First-principles data

[HSE] monoclinic hafnium dioxide [P2_1/c], H_i (remark: shallow levels aren't counted): highest stable q = 1 e, lowest stable charge state q_min = -1 e
[HSE] diamond cubic elemental silicon [Fd-3m], H_i (remark: shallow levels aren't counted): highest stable q = 1 e, lowest stable charge state q_min = -1 e